Computed values

We ran r2SCAN on Al3Au2IrZr3 [No. 189] and found that its interband ε2 (0.5 eV) is 38, its interband ε2 (0.75 eV) is 35, its interband ε2 (1 eV) is 33, its interband ε2 (1.25 eV) is 24, its interband ε2 (1.5 eV) is 27 and its interband ε2 (2 eV) is 21. We ran r2SCAN on AlIn5Ca6 [No. 65] and found that its interband ε2 (3 eV) is 8.3 and its interband ε2 (5 eV) is 5.3. When YFeCo [Imma] is calculated with r2SCAN, the interband ε2 (3 eV) is 14 and the interband ε2 (5 eV) is 6.6. When Ga5RhSc3 [No. 189] is calculated with r2SCAN, the interband ε2 (0.5 eV) is 50, the interband ε2 (0.75 eV) is 36, the interband ε2 (1 eV) is 31, the interband ε2 (1.25 eV) is 20, the interband ε2 (1.5 eV) is 17 and the interband ε2 (2 eV) is 23. When Zn5AgCa2 [No. 63] is calculated with r2SCAN, the interband ε2 (3 eV) is 4.7 and the interband ε2 (5 eV) is 3.9. When GaNi5P [No. 123] is calculated with r2SCAN, the interband ε2 (3 eV) is 10 and the interband ε2 (5 eV) is 6.4. When NbW2Mo [F-43m] is calculated with r2SCAN, the interband ε2 (3 eV) is 23 and the interband ε2 (5 eV) is 25. When Co3InN [Pm-3m] is calculated with r2SCAN, the interband ε2 (0.5 eV) is 26, the interband ε2 (0.75 eV) is 13, the interband ε2 (1 eV) is 12, the interband ε2 (1.25 eV) is 26, the interband ε2 (1.5 eV) is 24 and the interband ε2 (2 eV) is 19. We ran r2SCAN on Nb2Sc3C4 [No. 12] and found that its interband ε2 (3 eV) is 11 and its interband ε2 (5 eV) is 8.9. We ran r2SCAN on Sn2CuZr6 [No. 189] and found that its interband ε2 (3 eV) is 13 and its interband ε2 (5 eV) is 8.5. We ran r2SCAN on Pt5La3Si [No. 74] and found that its interband ε2 (3 eV) is 13 and its interband ε2 (5 eV) is 10. We ran r2SCAN on ZrPdGa5 [P4/mmm] and found that its interband ε2 (3 eV) is 18 and its interband ε2 (5 eV) is 8.9. We ran r2SCAN on Ga5Mg4 [No. 12] and found that its interband ε2 (3 eV) is 13 and its interband ε2 (5 eV) is 2.4. We ran r2SCAN on IrRuCaP2 [No. 154] and found that its interband ε2 (0.5 eV) is 37, its interband ε2 (0.75 eV) is 25, its interband ε2 (1 eV) is 14, its interband ε2 (1.25 eV) is 11, its interband ε2 (1.5 eV) is 17 and its interband ε2 (2 eV) is 17. When Ga3CoZr2 [No. 194] is calculated with r2SCAN, the interband ε2 (0.5 eV) is 36, the interband ε2 (0.75 eV) is 44, the interband ε2 (1 eV) is 45, the interband ε2 (1.25 eV) is 33, the interband ε2 (1.5 eV) is 23 and the interband ε2 (2 eV) is 19. When Ag5F2 [No. 12] is calculated with r2SCAN, the interband ε2 (0.5 eV) is 1.3, the interband ε2 (0.75 eV) is 1.3, the interband ε2 (1 eV) is 12, the interband ε2 (1.25 eV) is 8.8, the interband ε2 (1.5 eV) is 4.4 and the interband ε2 (2 eV) is 6.4. When Ta [No. 113] is calculated with r2SCAN, the interband ε2 (3 eV) is 17 and the interband ε2 (5 eV) is 11. When ZnPd4Ca5 [No. 123] is calculated with r2SCAN, the interband ε2 (3 eV) is 4.1 and the interband ε2 (5 eV) is 3.6. We ran r2SCAN on In2PtMg [No. 63] and found that its interband ε2 (0.5 eV) is 65, its interband ε2 (0.75 eV) is 33, its interband ε2 (1 eV) is 25, its interband ε2 (1.25 eV) is 23, its interband ε2 (1.5 eV) is 21 and its interband ε2 (2 eV) is 17. We ran r2SCAN on Ni2TiScH6 [No. 38] and found that its interband ε2 (3 eV) is 8.8 and its interband ε2 (5 eV) is 7.6. When Au3Pd3Te8 [No. 166] is calculated with r2SCAN+rVV10, the interband ε2 (3 eV) is 7.4 and the interband ε2 (5 eV) is 6.9. We ran r2SCAN on Hf2As2TeS [No. 44] and found that its interband ε2 (3 eV) is 11 and its interband ε2 (5 eV) is 11. We ran r2SCAN+rVV10 on Tc2YbO8 [No. 164] and found that its interband ε2 (3 eV) is 1.6 and its interband ε2 (5 eV) is 3.6. When Au4Ba2Ge3As [No. 115] is calculated with r2SCAN, the interband ε2 (3 eV) is 11 and the interband ε2 (5 eV) is 7.2.